{"formula": "AgCuAu2Sn2", "sg": "Cmme", "case": "(110) surface, 5.3 Å film", "xc": "r2SCAN+SOC", "workfunction [eV]": 4.50}
{"formula": "AlGa2Ir3", "sg": "P4/mmm, no. 123", "case": "(101) slab, film 8.6 angstroms in thickness", "xc": "optB86b-vdW", "workfunction [eV]": 4.51}
{"formula": "CoPtGe", "case": "(010) surface slab, ca. 9 Å thick, in the ordered crystal's own setting, outermost Co sites occupied by Ir", "xc": "DFT (r2SCAN)", "workfunction [eV]": 5.12}
{"formula": "MoZr2Mg", "sg": "P4/mmm, no. 123", "case": "(110) slab, film 9.6 angstroms in thickness", "xc": "DFT (LDA)", "workfunction [eV]": 4.51}
{"formula": "ZnNi2PdSc4", "sg": "R-3m, no. 166", "case": "(10-10) slab, film 6.5 angstroms in thickness", "xc": "hybrid DFT (HSE06)", "workfunction [eV]": 3.38}
{"formula": "CoTa8", "sg": "I4/mmm, no. 139", "case": "(110) slab, film 13.5 angstroms in thickness", "xc": "optB88-vdW", "workfunction [eV]": 4.50}
{"formula": "IrRbTe2", "sg": "R-3m, no. 166", "case": "(11-20) slab, film 4.1 angstroms in thickness", "xc": "DFT (LDA)", "workfunction [eV]": 3.34}
{"formula": "IrZr2P", "sg": "P21/m, no. 11", "case": "(010) slab, film 5.7 angstroms in thickness", "xc": "DFT (r2SCAN)", "workfunction [eV]": 3.65}
{"formula": "HfTiSi4", "sg": "Pmma", "case": "(110) surface, 7.6 Å film", "xc": "N12", "workfunction [eV]": 3.98}
{"formula": "BaPdSn3", "case": "(100) film, about 10 Å thick, with Ni for the outermost Pd", "xc": "DFT (LDA)", "workfunction [eV]": 3.93}
{"formula": "WNbSSe3", "sg": "Pmn21, no. 31", "case": "free-standing 2D crystal, 4-layer stack", "xc": "optB88-vdW", "remark": "doubtful", "workfunction [eV]": 5.79}
{"formula": "Hf8Si", "sg": "I4/mmm", "case": "(100) surface, 9.3 Å film", "xc": "hybrid DFT (HSE06)", "workfunction [eV]": 3.61}